First-principles data

* CH3CH2CH3 on the Mo/Si-terminated (110) surface of tetragonal MoSi2: detailed balance with unit sticking on r2SCAN+rVV10//rev-vdW-DF2 (remark: the same calculation in rev-vdW-DF2 missed its lab check on binding energies) log10 k_des (s⁻¹) at 200 °C 10.1, log10 k_des (s⁻¹) at 300 °C 10.9, log10 k_des (s⁻¹) at 400 °C 11.5
* Cl on O's site in amorphous InGaZnO4 (cooled at 3 K/ps), at an O site originally bonded to Zn at 1.98 Å, In at 2.15 Å, In at 2.17 Å, In at 2.19 Å: HSE (remark: a learned potential made the glass; not checked against measurements; one site in one model; includes a lasting rearrangement of the glass) (−1/+1) charge transition level below the CBM -0.97 eV
* wurtzite GaN, molybdenum substituting for gallium, net spin 0 μB at charge +3 and 1 μB at charge +2: HSE (+2/+3) charge transition level above the VBM 0.85 eV, (+2/+3) charge transition level below the CBM 2.36 eV
* α-Al2O3, interstitial ruthenium, net spin 1 μB at charge +3 and 0 μB at charge +2, in a metastable form at charge +2: r²SCAN (remark: such values missed their lab check) relaxation energy in charge state +3, from the equilibrium geometry of charge state +2 1.03 eV, HR factor, q = +3, starting at the q = +2 geometry 12, effective vibrational energy ħΩ of the charge +3 state along the +3/+2 configuration coordinate 74 meV, relaxation energy in charge state +2, from the equilibrium geometry of charge state +3 1.06 eV, HR factor, q = +2, starting at the q = +3 geometry 12, effective vibrational energy ħΩ of the charge +2 state along the +3/+2 configuration coordinate 76 meV
* amorphous Hf2Si2O5N2, reaction Hf-N + H2O → Hf-OH + H-N of one molecule with one Hf-N bond, at one 2.12 Å bond picked as typical, with the attacked Hf bonded to 3 O and 2 N, and the leaving N to 1 Si and 2 Hf at angles of 99° and 135° to the bond: r2SCAN+rVV10 (remark: this method missed its lab check on reaction energies; a learned potential made the glass; other bonds change too; the search is unsure in glasses with a metal; the attacked bond doesn't fully break) reaction free energy (25 °C, 1 bar of each gas) 0.76 eV, reaction free energy (400 °C, 1 bar of each gas) 1.41 eV, reaction free energy (900 °C, 1 bar of each gas) 2.24 eV
* dangling bond on a silicon atom with two Si and one O nearest neighbors, in the vicinity of the HfO2/Si(001) interface, 0.6 Å into the Si from interface 2, the lower (001) face of Si against HfO2, total charge 0, reaction: Si-H + H′2 → Si-H′ + HH′: r2SCAN+rVV10 (remark: one path at one site in one model; the reactants have a lower arrangement; the same calculation in HSE06 missed its lab check) reactant-state energy measured from the neutral passivated site and a gas-phase H2 molecule at infinite separation 0.39 eV
* isolated Sb atom on substrate-free 1H-WSe2 single layer with two side-by-side through-thickness Se divacancies: HSE06+rVV10 on r2SCAN+rVV10 geometries (remark: the same calculation in r2SCAN+rVV10 missed its lab check) −ΔE_ads at the most stable site, relative to the free atom 3.69 eV, transition-state energy for penetration relative to the free atom -2.45 eV, energy at the most stable site relative to an adatom on the pristine sheet -3.38 eV, transition-state energy for passing through the sheet, relative to an adatom on the pristine sheet -2.14 eV
* gaseous GaMe(CF3)⁺, singlet, cation of: methyl(trifluoromethyl)gallium: ωB97X-D3(BJ) ZPVE 1.365 eV
* amorphous MoO3 with 4.1 × 10¹⁴ OH/cm² (model of Mo native oxide), reaction Ru(dmbd)(CO)3 → Ru(dmbd)(CO)2* + CO (Ru(dmbd)(CO)3 = tricarbonyl(2,3-dimethylbutadiene)ruthenium), 1.46 nm² cell, gas at 10 Pa: transition-state theory on rev-vdW-DF2//r2SCAN+rVV10 (remark: this method missed its lab check on sticking probabilities; an approximate top, which may be no true saddle; an electron probably moves on adsorption; its electronic state is in doubt; one patch of a glass that a learned potential made) Arrhenius activation energy of the reaction from the adsorbed state at 250 °C 1.07 eV, log10 k_fwd (k_fwd in s⁻¹, adsorbed reactant) at 250 °C 3.1
* gaseous BBr3(SMe2)⁺, doublet, in loosely held pieces, cation of: tribromo(dimethyl sulfide)boron: ωB97X-D3(BJ) (remark: DFT may falsely share the charge between the ion's pieces) net atomic charge of boron in the Hirshfeld scheme 0.11 e, least positive bromine partial atomic charge (Hirshfeld) 0.03 e, most positive stockholder (Hirshfeld) charge of any Br atom 0.08 e, Hirshfeld spin population on the B atom 0.01, lowest Hirshfeld spin population among the bromine atoms 0.00, highest bromine atomic spin population (Hirshfeld) 0.20
* dissociative electron ionisation of isolated Ni(C2H4) (products: Ni⁺, C2H4, 2 e⁻): B2GP-PLYP-D3(BJ)//ωB97X-D3(BJ) (remark: not checked against measurements) 0 K thermochemical threshold energy 9.63 eV
* (CH3)3CNH2 adsorbed on the Ru (0001) facet: detailed balance with unit sticking on rev-vdW-DF2 (remark: this method missed its lab check on binding energies) log10 k_des (s⁻¹) at 200 °C 2.4, log10 k_des (s⁻¹) at 300 °C 4.9, log10 k_des (s⁻¹) at 400 °C 6.7
* wurtzite-type ZnO(10-10), clean surface, reaction ZnCl2(PMe3)* + 2 H* (on O) → Zn vacancy holding 2 H + ZnCl2(PMe3)(g) at a top Zn atom (originally bonded to 3 O), 1.34 nm² cell: r2SCAN+rVV10 (remark: not checked against measurements; a state may be metastable) etch product desorption energy 3.40 eV
* Y + Y system (two neutral atoms in free space), lowest electronic state found, relative to the separate atoms: scalar-relativistic ωB97M-V (remark: not checked against measurements) pair interaction energy at an interatomic distance of 2.2 Å 0.704 eV, pair interaction energy at an interatomic distance of 2.4 Å 0.093 eV, pair interaction energy at an interatomic distance of 2.6 Å -0.378 eV
* substitutional Pt impurity at a lattice site 1.8 Å beneath the (100) surface of Ir: r2SCAN+rVV10 on rescaled rev-vdW-DF2 geometries (remark: the same calculation in rev-vdW-DF2 missed its lab check on pure metals; the real surface reconstructs, unlike this one) substitution energy E_sub (Pt on the Ir site, elemental solid reference states) 0.35 eV, segregation energy relative to the equivalent site 3.8 Å below the surface (negative if this site is favored) 0.18 eV
* single S-for-Nb substitution 3.3 Å under the terminating Si plane of NbSi2(10-12), S relaxes off the site: rev-vdW-DF2 (remark: this method missed its lab check on pure metals; metastable, as a structure with a displaced host atom lies lower) substitution energy of S for Nb (S referenced to gas-phase H2S minus H2, Nb to solid Nb) 3.39 eV, segregation energy relative to the equivalent site 4.1 Å below the surface (negative if this site is favored) -0.37 eV